Q: What does PBEsol ΔSCF on r2SCAN+rVV10 geometries give for a C atom (in C5H5; bonded to H and 2 C, and to Cu of the surface; one of 4 alike) of the adsorbed product of the step RuCp2 → Ru(C5H5)* + C5H5* on clean Cu(111) surface (coverage 1.14 per nm²) (remark: not checked against measurements; the product may have lower forms)?
A: The C 1s XPS chemical shift vs. C bonded to H, 2 C and Ru in RuCp2 vapor with the work function of the adsorbate-free surface added is -1.11 eV.

Q: What does LAK on r2SCAN geometries give for an O atom (bonded to 2 In and 1 Zn; to 3 In and 1 Zn without the defect; 3.91 Å from the defect) at an O vacancy (charge +2; the missing O was bonded to 3 In and 1 Zn; nearest metals In at 2.1 Å, Zn at 2.5 Å, In at 2.6 Å, In at 2.6 Å and In at 3.5 Å) in amorphous In-Zn oxide (In:Zn = 1:1) (remark: such values missed their lab check; a learned potential made the glass; includes a lasting rearrangement of the glass)?
A: The ¹⁷O QCC (C_Q) is 2.97 MHz.